According to ωB97X-D3(BJ), the reaction of RuOF4 with H2O2 to form RuO(OOH)F3 and HF in the gas phase has a newly formed Ru–O bond distance in product 1 of 1.86 angstrom, a Mayer bond order of the new Ru-O bond in the first product of 1.05, a first product's Hirshfeld charge on ruthenium of 0.94 e, a r(H–F) for the bond formed in the second product of 0.93 angstrom and a BO_Mayer(H–F) of the new bond in product 2 of 0.97.